First-principles data

Crystal; Symmetry; System; Method; Remark; Result
wurtzite AlN; P63mc; Pt on Al's site, charge -1, spin 1, about Cs symmetry, nucleus: Al with 4 N at 1.89 to 1.90 Å, 4.95 Å from the atom with the most spin; HSE06 hybrid DFT; -; "quadrupole coupling eQVzz/h of ²⁷Al 1.36 MHz; field-gradient asymmetry η 0.04; net spin on the atom (in its Voronoi cell) 0.007 electrons; net s spin on the atom (in its PAW sphere) 0.002 electrons; net p spin on the atom (in its PAW sphere) 0.003 electrons; net d spin on the atom (in its PAW sphere) 0.001 electrons"
amorphous gallium-zinc oxide (2:1 Ga:Zn); -; "O atom (bonded to 2 Ga and 1 Zn; 2.64 Å from the defect) at an O vacancy (charge +2; the missing O was bonded to 2 Ga and 1 Zn; nearest metals Zn at 2.4 Å, Ga at 2.5 Å, Ga at 2.8 Å, Ga at 2.9 Å and Zn at 3.3 Å)"; HSE06 on r2SCAN geometries; "such values missed their lab check; a learned potential made the glass; the sign means little, as η is near 1"; quadrupole coupling C_Q of ¹⁷O 5.01 MHz
zincblende InP; F-43m; P interstitial, M_tot = 0 μ_B at q = +3, M_tot = 1 μ_B at q = +2; DD-r2SCAN; "one charge is never the lowest (negative U); one vibration describes it poorly; from an extrapolated curve; such barriers missed their lab check, and real ones can be far lower"; classical capture barrier from the configuration-coordinate curves (electron capture at charge +3) 0.36 eV
a-SiO2 surface at a coverage of 4.1 OH/nm²; -; "band of the O-H stretch of hydrogen-bonded OH bonded to Si (the higher in wavenumber of 2 such; one mode per cell) at the reacting site before the step O-H* + SiMe3(OMe) → O-SiMe2(OMe)* + CH4, 1.5 nm² supercell"; DFT (PBEsol); one small patch, and a learned potential made the glass; mean length of the stretching bonds 0.994 Å
β-Ga2O3 (space group C2/m) doped with 6.3×10²⁰ cm⁻³ P substituting for 1.67% of the Ga; -; dopants: neutral and periodic, site neighbors: 4 O, lattice: undoped r2SCAN, site symmetry: m, SOC: off; LAK on r2SCAN geometries; the same calculation in HSE06 missed its lab check; "Fermi level above the valence band edge 4.381 eV; rise of the absorption edge 1.148 eV; optical effective mass of the electrons 0.460 m_e; unscreened plasma energy 1.95 eV"
Al(CH3)3(a) → Al(CH3)2(a) + CH3(a) on Al-terminated RuAl(100) with 6.5 adsorbed CH3 per nm²; -; 1.07 nm² surface supercell; harmonic transition-state theory on r2SCAN+rVV10//rev-vdW-DF2; "the same calculation in rev-vdW-DF2 missed its lab check on clean surfaces' barriers; the layer rearranges into a higher form than its reference, and a lower one may exist; an adsorbed state may be short-lived; only an estimate, as no saddle converged"; log10 of the backward rate constant in s⁻¹ (300 °C, per site at unit coverages) 5.0
rutile GeO2, clean (110) surface; -; ordered monolayer of the carboxylic acid C7H6O2 (R-COOH → RCOO* + H*, R = phenyl, H* on a surface anion), grafting density 2.8 molecules/nm², 1 per simulation cell; optB88-vdW on rev-vdW-DF2 geometries; "this kind of calculation missed its lab check; sensitive to the slab's thickness; such changes were mostly too negative"; change in work function on coating (the step in the vacuum level, with no band bending) -3.05 eV
Cu; Fm-3m; periodically ordered alloy containing 1 Ge_Cu per 16 Cu lattice sites, neutral Im-3m Cu15Ge cell, [110] uniaxial tensile loading, all other stresses relaxed to zero; r2SCAN meta-GGA; -; "distance between the Cu-Cu neighbours that the load stretches most (at 8.1% tensile strain) 2.774 Å; distance between the Cu-Cu neighbours that the load stretches most (at 8.8% tensile strain) 2.790 Å; distance between the Cu-Cu neighbours that the load stretches most (at 10% tensile strain) 2.822 Å"
amorphous gallium-zinc oxide (1:2 Ga:Zn); -; "O atom (bonded to 2 Ga and 1 Zn; 3.05 Å from the defect) at an O vacancy (charge +2; the missing O was bonded to 2 Ga and 1 Zn; nearest metals Zn at 2.8 Å, Ga at 2.9 Å, Ga at 3.0 Å, Zn at 3.0 Å and Ga at 3.3 Å)"; r2SCAN meta-GGA; "not checked against measurements; a learned potential made the glass; includes a lasting rearrangement of the glass; without the cell's charged background, about 0.2 eV higher per unit of positive charge; with the core hole its sign may differ"; "initial-state O 1s binding-energy shift (relative to its element's mean in the defect-free film) 0.49 eV; initial-state O 1s binding-energy shift (relative to the same atom without the defect) 0.21 eV"
H/NbN(100) with 20.6 H atoms nm⁻² adsorbed on the originally clean surface; -; surface unit cell of 0.78 nm²; r2SCAN+rVV10; a rebuilt layer, which a real surface needn't reach; "work function 2.33 eV; change in work function from the unmodified surface -0.85 eV"
baddeleyite-type HfO2; -; Li in an interstitial position next to Hf-site Ca, charge 0, spin 1/2, about C1 symmetry, nucleus: Ca with 7 O at 2.21 to 2.41 Å and 1 Li at 2.34 Å, part of the defect, 2.36 Å from the atom with the most spin; HSE06 hybrid DFT; this charge is never the stable one; "quadrupole coupling eQVzz/h of ⁴³Ca -2.51 MHz; field-gradient asymmetry η 0.49; net spin on the atom (in its Voronoi cell) 0.009 electrons; net s spin on the atom (in its PAW sphere) 0.001 electrons; net p spin on the atom (in its PAW sphere) 0.003 electrons; net d spin on the atom (in its PAW sphere) 0.004 electrons"
the gas-phase protolysis ScCl3 + CH3CH2OH → Sc(CH3CH2O)Cl2 + HCl; -; -; collision-limit rate theory on ωB97M-V//ωB97X-D3(BJ); "this method missed its lab check on rates; no saddle was found, and the real rate may be far lower; the pair may be trapped as a complex"; "log10 of an upper bound on the reaction probability per collision (100 °C, high-pressure limit) -1.1; log10 of an upper bound on the reaction probability per collision (200 °C, high-pressure limit) -0.9; log10 of an upper bound on the reaction probability per collision (300 °C, high-pressure limit) -0.8; log10 of an upper bound on the reaction probability per collision (400 °C, high-pressure limit) -0.7"
the aqueous conversion of [CeF2(OH)(H2O)5]⁺ (dodecahedral, singlet) to [CeF2(OH)(H2O)3]⁺ (octahedral, singlet); -; balanced by liquid water; ωB97M-V/SMD//B3LYP-D4 with no outer waters; not checked against measurements; standard Gibbs energy change at 25 °C -4.3 kJ/mol
monoclinic Al7ScN8; Cm; Al-site Mn, atomically ordered alloy, substitution at the 2a Wyckoff site, 4 neighbouring N atoms, average site–N distance 1.91 Å; DD-RSH-CAM; "less sure for a partly filled d or f shell; a charge may not be stable; the carriers may be the host's own; this method missed its lab check"; "transition level above valence band (+4/+2) 0.09 eV; transition level below conduction band (+4/+2) 5.92 eV"
dicobalt hexacarbonyl tert-butylacetylene adsorbed on fluorinated rutile TiO2(110), with 5.2 terminal F and 5.2 bridging F per nm²; -; undissociated, 0.65 molecules/nm²; HSE06-D3//r2SCAN+rVV10; "not checked against measurements; its spin isn't that in which it was relaxed; the program warned about an electronic state; the gap nearly closes, so it's sensitive to the cell and method; depends on the slab's thickness; the surface is metastable, as it has a lower form"; adsorption energy (negative if bound) -0.98 eV
amorphous indium-gallium oxide (1:1 In:Ga); -; "In atom (neighbours O at 2.13, 2.15, 2.16, 2.17, 2.19 and 2.31 Å; nearest metal Ga at 2.95 Å; 2.83 Å from the defect) at interstitial H (charge +1; as a hydroxyl; nearest metals Ga at 2.5 Å, In at 2.6 Å, Ga at 2.6 Å, Ga at 2.7 Å and In at 2.8 Å)"; HSE06 on r2SCAN geometries; "such values missed their lab check, which had only other elements; a learned potential made the glass; includes a lasting rearrangement of the glass"; "quadrupole coupling C_Q of ¹¹⁵In -170 MHz; field-gradient asymmetry η 0.34"
missing O atom with Cl added, near the boundary of amorphous Al2O3 on amorphous SiO2; -; 0.6 Å from interface 1 on the amorphous Al2O3 side; HISS; "one site in one model; not checked against measurements"; binding energy (positive if bound) relative to a free Cl atom (charge +1 before and after) 4.25 eV
hydroxylated (0001) slab of hexagonal La2O3 (OH coverage: 10.0 nm⁻²); -; "O atom (in AlClHO; bonded to H and Al; accepting an H bond from O) of the adsorbed product of the step O-AlMeCl* + H2O → O-AlCl(OH)* + CH4 (earlier: AlMe2Cl monomer binds at O-H and loses Me as CH4), adsorption density 0.83 nm⁻²"; PBEsol ΔSCF on r2SCAN+rVV10 geometries; "not checked against measurements; one of several forms of this termination; the surface is metastable, as it has a lower form; the product may have lower forms; a little less sure, as it converged slowly"; core-level O 1s binding-energy shift (relative to O bonded to 2 H in gaseous H2O) -4.29 eV
bilayer of WSiGeN4 (N-Si-N-W-N-Ge-N from the bottom) in AbBcBbA CaAbAaC stacking; -; site order: bottom to top, uppercase = anion; DFT-LDA; not checked against measurements; "valence band maximum relative to the vacuum above -5.676 eV; conduction band minimum relative to the vacuum above -4.688 eV"
aqueous cleavage of the Si-Si bond of SiH(NH2)2-SiH3 (a cluster model of silicon-rich nitride) by F⁻; -; 3 additional explicit water molecules, 1 M etchant, associative mechanism; LC-ωPBE-D3(BJ)/SMD//B3LYP-D4; this method missed its lab check; "Gibbs energy of the reactant complex relative to the separated reactants (25 °C) 40.4 kJ/mol; Gibbs energy of the first transition state relative to the separated reactants (Si-F forms, 25 °C) 49.9 kJ/mol; Gibbs energy of the first intermediate relative to the separated reactants (adduct, 25 °C) 43.7 kJ/mol; Gibbs energy of the second transition state relative to the separated reactants (Si-Si breaks, 25 °C) 76.1 kJ/mol; Gibbs energy of the second intermediate relative to the separated reactants (with the bond broken and a new group on the center, 25 °C) 58.9 kJ/mol; Gibbs energy of the third transition state relative to the separated reactants (H transfer, 25 °C) 76.8 kJ/mol"
gas-phase reaction InMe2(SiH3) → InMe(SiH3) + Me; -; -; a collision-limit estimate on r2SCAN-D4//PBE0-D3(BJ); not checked against measurements; "log10 of an upper bound on the high-pressure rate constant in s⁻¹ (200 °C) -8.0; log10 of an upper bound on the high-pressure rate constant in s⁻¹ (300 °C) -3.5; log10 of an upper bound on the high-pressure rate constant in s⁻¹ (400 °C) -0.3"
F_O defect in amorphous In2O3; -; on the site of a host O formerly bound to In (2.09 Å), In (2.14 Å), In (2.21 Å) and In (2.27 Å); HISS; "a learned potential made the glass; not checked against measurements; one site in one model"; Fermi level, counted upwards from the conduction band minimum, at which the ion takes two electrons and parts into a neutral O vacancy and a distant ion (charge +1) 0.60 eV
clean GaAs(110) surface; -; "C atom (in C2H6Al; bonded to 3 H and Al; C-Al 1.97 Å) of the adsorbed product of the step AlMe3 → AlMe2* + Me*, adsorption density 0.74 nm⁻²"; HSE06 ΔSCF on r2SCAN+rVV10 geometries; "its lab check passed, but had no case like this; the product may have lower forms"; core-level C 1s binding energy (from the vacuum level of the adsorbate-free surface, calibrated to one measured line) 288.37 eV
non-crystalline In–Ga–Zn oxide with [In]:[Ga]:[Zn] = 1:2:1; -; "Ga atom (bonded to 5 O; 2.35 Å from the defect) at interstitial H (charge +1; as a hydroxyl; nearest metals Ga at 2.3 Å, Ga at 2.4 Å, In at 2.8 Å, Ga at 2.9 Å and In at 3.0 Å)"; r2SCAN meta-GGA; "such values missed their lab check; a learned potential made the glass; includes a lasting rearrangement of the glass"; "quadrupole coupling C_Q of ⁷¹Ga 23.8 MHz; field-gradient asymmetry η 0.65"